DFT results

At the r2SCAN level, the neutral indium self-interstitial in ordered In$_{0.25}$Ga$_{0.75}$As (#6) (32-atom cell, from the pure elements) (remark: doubtful: a label or description may not fit the structure that was computed) shows a ΔE$_{f}$ of 2.9 eV.
At the LDA level, a neutral Zn vacancy in Au5Ag4Zn4 (P-1) (26-atom cell, from the pure elements) (remark: doubtful: it includes the strain energy of another functional's geometry) shows a ΔE$_{f}$ of 1.5 eV.
At the r2SCAN+D3(BJ)-ATM level, a neutral P interstitial in In2AlP3 (Pm) (24-atom cell, from the pure elements) shows a ΔE$_{f}$ of 3.1 eV.
According to MACE-MPA-0 (machine-learned potential), the neutral germanium vacancy (5-fold site) in Ca$_{2}$Pt$_{4}$CuGe$_{3}$ (#115) (30-atom cell, from the pure elements) has a ΔE$_{f}$ of 1.6 eV.